Computed values

DFT (PBEsol) predicts that CaMgCuO3 (space group Imm2) (at 8 GPa) has a distance from Cu to its farthest first-shell neighbor of 1.935 Å and a relative volume change of -5.552 %. DFT (PBE) gives Al₂Cu₂SbPCl₂ (space group C2) (ε_biax = +1.6% in the (100) plane) a distance from Cu to its farthest first-shell neighbor of 2.206 Å and a strain along the (100) plane normal of -1.704 %. r2SCAN meta-GGA predicts that CuCsBr₃ (space group C222₁) has a distance from Cu to its farthest first-shell neighbor of 2.522 Å. DFT (PBEsol) gives InCuO (space group P2/c) (+1.5% uniaxial strain along [100]) a distance from Cu to its farthest first-shell neighbor of 1.807 Å. DFT (PBEsol) predicts that InCuAg (space group Cm) (ε_biax = +2% in the (001) plane) has a distance from Cu to its farthest first-shell neighbor of 3.437 Å and a strain along the (001) plane normal of -3.328 %. DFT (PBE) gives Cu5CoSn2 (space group Pmm2) (at 5 GPa) a distance from Cu to its farthest first-shell neighbor of 2.965 Å and a relative volume change of -3.765 %. DFT (PBEsol) predicts that Ni3AuCu2Sn2 (space group Pm) (remark: doubtful) has a distance from Cu to its farthest first-shell neighbor of 2.858 Å. DFT (PBE) gives Al₄Cu₃NiTi₄ (space group Pm) (ε_biax = -0.75% in the (001) plane) a distance from Cu to its farthest first-shell neighbor of 2.921 Å and a strain along the (001) plane normal of 0.474 %.